Calculated properties

Cl on O's site in amorphous InGaZnO4 of low density (4.75 g/cm³) (at an O site originally bonded to Zn at 1.95 Å, Zn at 2.00 Å, Zn at 2.05 Å, In at 2.06 Å) was studied in HISS (remark: a learned potential made the glass; not checked against measurements; one site in one model; includes a lasting rearrangement of the glass), where its energy change on filling the oxygen vacancy from ½Cl2 (charge 0 before and +1 after, Fermi level at the conduction band edge, negative if favourable) equals -1.94 eV and its energy change on filling the oxygen vacancy from ½Cl2 (charge +2 before and +1 after, Fermi level at the conduction band edge, negative if favourable) equals -2.93 eV.